First-principles data

rhombohedral Au7Bi2 [#166] by r2SCAN meta-GGA => occupation n_5d per Au atom 9.7, centroid of the occupied Au 5d PDOS (E_F = 0) -4.16 eV, occupation n_6s per Bi atom 2.0, centroid of the occupied Bi 6s PDOS (E_F = 0) -10.91 eV, occupation n_6p per Bi atom 3.1, centroid of the occupied Bi 6p PDOS (E_F = 0) -3.17 eV